[r²SCAN+rVV10] bare Ru(0001), reaction NH3 → NH2* + H* (dissociative adsorption), 1.01 nm² cell: Bader partial charge of the reacting ruthenium atom at the transition state = 0.10 e, Bader partial charge of the reacting nitrogen atom at the transition state = -1.05 e, Bader partial charge of the reacting hydrogen atom at the transition state = 0.12 e